DFT results

[PBEsol ΔSCF on r2SCAN+rVV10 geometries] dried amorphous SiO2 substrate with exposed, strained silicon sites and 1.4 × 10¹⁴ free OH groups per cm², surface Si atom (bonded to 4 O, and to N of the adsorbate; 1.5 Å below the adsorbate-free surface's top heavy atom) beside intact adsorbed imidazole, surface coverage 0.69 nm⁻² (remark: its lab check passed, but had no case like this; one small patch, and a learned potential made the glass; the surface is metastable, as it has a lower form): core-level Si 2p3/2 binding energy (from the vacuum level of the adsorbate-free surface, calibrated to one measured line) = 108.93 eV, core-level Si 2p3/2 binding-energy shift (relative to the substrate's own line) = 0.36 eV
[r2SCAN ΔSCF on r2SCAN+rVV10 geometries] pristine p(2×2)-reconstructed Si(100) with buckled dimers, surface Si atom (bonded to 3 Si, and to Al of the adsorbate; 0.2 Å below the adsorbate-free surface's top heavy atom) beside reacted AlMe2(OiPr) (split into C4H10AlO (on Si) and CH3 (on Si)), surface coverage 0.85 nm⁻² (remark: its lab check passed, but had no case like this; other products may be lower): core-level Si 2p3/2 binding energy (from the vacuum level of the adsorbate-free surface, calibrated to one measured line) = 104.29 eV, core-level Si 2p3/2 binding-energy shift (relative to the substrate's own line) = 0.05 eV, initial-state part of the Si 2p3/2 shift (relative to the substrate's own line) = 0.03 eV, final-state (screening) part of the Si 2p3/2 shift (relative to the substrate's own line) = 0.02 eV